DFT results

According to HSE06, the gallium-gallium pair (GaSi–GaSi) in zinc-blende SiGe (F-43m, cubic) (an ordered alloy, charge -1, spin 1/2, about C2v symmetry, nucleus: Ge with 3 Si at 2.39 to 2.40 Å and 1 Ga at 2.45 Å, 3.92 Å from the atom with the most spin, mean of 2 alike) (remark: the cell is far too small for this state; the isotropic part lacks core polarization) has an isotropic hyperfine coupling A_iso of the ⁷³Ge nucleus of -8.17 MHz and a ⁷³Ge anisotropic hf coupling A_aniso (A∥ = A_iso + 2A_aniso) of -3.68 MHz.